1. intermetallic Mg₈Au₃Sn₂ (Cmmm): optB88-vdW (remark: doubtful: it includes the strain energy of another functional's geometry) formation energy per atom -0.33 eV per atom
2. NiC₂N₂S₂ (C2/m): rev-vdW-DF2 formation energy per atom 0.14 eV per atom; vs observed: formation enthalpy 22.8 kcal/mol, or 0.141 eV/atom (298 K)
3. intermetallic LuHf₂In₅ (Cmmm): PET-OMAD-S (machine-learned potential) formation energy per atom -0.20 eV per atom
4. In2TeSe (Cm), sheet, 1 layer: PET-OMat-S+D3(BJ) (machine-learned potential) formation energy per atom -0.22 eV per atom
5. FrYPo2 (P63/mmc): PBEsol formation energy per atom -1.10 eV per atom
6. Ta4IrRhNi16 (P-1): HSE06 formation energy per atom -0.17 eV per atom
7. Zn₂Ge₂P₃Sb (C2): PET-OMat-S (machine-learned potential) formation energy per atom -0.13 eV per atom
8. Sr₂MgS₃ (strontium magnesium sulfide) (P3̄m1): r²SCAN formation energy per atom -2.15 eV per atom
9. V₂W₂S₅Te₃ (Pm): LDA formation energy per atom -0.73 eV per atom
10. Ca₂IrO₄ (calcium iridium oxide) (Cmmm): vdW-DF-cx formation energy per atom -2.38 eV per atom
11. Zr₈CN₂ (C2/m): vdW-DF2 (remark: doubtful: it includes the strain energy of another functional's geometry) formation energy per atom -0.83 eV per atom
12. GaAl₂As₃ (gallium aluminum arsenide) (Pmn2₁): MS2 (remark: doubtful: it includes the strain energy of another functional's geometry) formation energy per atom -0.52 eV per atom